DFT results

BaPd<sub>2</sub>Sb<sub>2</sub>, (100) film, ca. 7 Å thick, outermost palladium exchanged for nickel by DFT-HSE06 (remark: doubtful) => work function φ 3.67 eV
Au<sub>5</sub>Cu, (100) film, ca. 10 Å thick, outermost gold exchanged for zinc by DFT-r2SCAN => work function φ 4.17 eV